First-principles data

Task: estimate the DFT-PBE result for an Al₂BaP₂(112̄0) slab (space group P6₃/mmc, no. 194) (4.0 Å film).
Answer: EA 2.24 eV